First-principles data

[HSE06] Hf2Zr3Rh3 [Immm, no. 71]: theoretical Eg = 0.00 eV
[HSE06] K2CdGeSe4 [I-4], (100) surface, 7.5 Å film: CBM depth below vacuum = 3.52 eV
[PBEsol+D3] (010)-oriented SrAu2SnS4 surface [I222, no. 23], 11.4 Å film (remark: doubtful: it includes the strain energy of another functional's geometry): specific surface energy = 0.70 J/m²
[r²SCAN+D3(BJ)+SOC] Hf2N [Pnnm], (010) surface, 8.2 Å film: WF = 3.66 eV
[r2SCAN] ReB2-type RuB2 [P63/mmc]: ΔEf = -0.29 eV/atom
[PBEsol] In5Ga3Se5S3 [P3m1, no. 156] (remark: doubtful: it includes the strain energy of another functional's geometry): ΔEf = -0.50 eV/atom
[mBEEF] NbW3Se7Te [P3m1, no. 156], V_Se^0 (site 4 of 7), 48-atom cell, from the pure elements (remark: doubtful: it includes the strain energy of another functional's geometry): formation enthalpy = 1.79 eV
[PBEsol] Cd2SnS2Se [P3m1, no. 156]: theoretical energy of the lowest unoccupied state relative to the highest occupied state = 0.000 eV
[r2SCAN] Ca4Pd2N [I4/mmm, no. 139], O_i^0, 35-atom cell: maximum host-atom displacement = 0.430 Å
[HISS+SOC] Sr2VN3 [C2/c], (001) surface, 12.2 Å film: CBM depth below vacuum = 1.46 eV
[r2SCAN] GaBAl6N4As4 [P1, no. 1]: V/N = 14.8 Å³ per atom
[MACE-MPA-0 (machine-learned potential)] Rh2AgAuP4O16 [C2/m]: highest zone-center phonon frequency of the computed cell = 960.9 cm⁻¹
[r2SCAN] (001)-oriented ScTiNi surface [Pnma, no. 62], 7.3 Å film: WF = 2.88 eV
[PBEsol] (110)-oriented Hf3ZnO surface [Cmcm, no. 63], 9.6 Å film: WF = 3.75 eV
[HSE12s] (11-20)-oriented Sr2RhZn surface [R3m, no. 160], 8.6 Å film (remark: doubtful: it includes the strain energy of another functional's geometry): specific surface energy = 0.60 J/m²
[PBEsol] (10-10)-oriented LuIrAl surface [P-62m, no. 189], 17.9 Å film: specific surface energy = 1.80 J/m²
[BLYP] (110)-oriented CoNi3Si4 surface [Pmc21, no. 26], 8.5 Å film (remark: doubtful: it includes the strain energy of another functional's geometry): specific surface energy = 1.52 J/m²
[HSE06] InGaPSb [P3m1, no. 156], Te_Sb, 1 in 9: theoretical largest eigenvalue gap in the neighborhood of the Fermi level = 0.555 eV, theoretical energy of the lowest unoccupied state relative to the highest occupied state = 0.000 eV
[HSE06] (110)-oriented Rb2ReBr6 surface [Fm-3m, no. 225], 11.1 Å film (remark: not the ground state): magnetic moment = 0.33 μ_B/atom
[PBEsol] (010)-oriented BaMnF4 surface [Cmc21, no. 36], 22.6 Å film (remark: not the ground state): maximum spin magnetic moment on a single atom = 4.293 μB
[sX-LDA] RhPtAl2 [P4/mmm, no. 123] (remark: doubtful: it includes the strain energy of another functional's geometry): excess enthalpy over a mechanical mixture of Pm-3m RhAl and Pm-3m PtAl = 16.01 meV/atom
[r2SCAN] (111)-oriented Ni2As surface [Fm-3m, no. 225], 6.2 Å film: mean density of states in a window of roughly ±0.2 eV centred on EF = 0.675 states/eV per atom
[r2SCAN] (001)-oriented LaIrGe2 surface [Cmcm, no. 63], 6.6 Å film: mean density of states in a window of roughly ±0.2 eV centred on EF = 0.445 states/eV per atom
[PBEsol] ScCuIn [P63/mmc], Nb substituting for Sc, 1 in 12: mean density of states in a window of roughly ±0.4 eV centred on EF = 0.649 states/eV per atom
[mBEEF] CaMg6Gd [P-6m2, no. 187]: magnetic moment = 1.04 μ_B/atom
[PET-OMat-S (machine-learned potential)] Zr3Zn3N [Fd-3m, no. 227], Ta_Zr, 1 in 12: energy of substitution = 0.74 eV
[r2SCAN] (100)-oriented HfGeTe surface [P4/nmm, no. 129], 5.8 Å film: WF = 4.41 eV
[r2SCAN] Y8Sb3Te4 [C2/m, no. 12], As_Sb (site 1 of 2), 1 in 6: mean density of states in a window of roughly ±0.4 eV centred on EF = 0.462 states/eV per atom
[HSE06] (101)-oriented Rb2ZrCl4Br2 surface [I4/m, no. 87], 6.0 Å film: ionization potential (IP) = 7.68 eV
[HSE06] ScPdAu4, (010) film, about 9 Å thick (on the ordered crystal's own axes), with Cu for the outermost Au: theoretical Eg = 0.00 eV
[BEEF-vdW] La5AuSn2 [Pbam, no. 55], Sb_Sn, 1 in 8: mean density of states in a window of roughly ±0.4 eV centred on EF = 1.167 states/eV per atom
[rev-vdW-DF2] ScZr4N5, (110) film, about 10 Å thick ({210} on the underlying cubic axes), with P for the outermost N: mean density of states in a window of roughly ±0.2 eV centred on EF = 0.359 states/eV per atom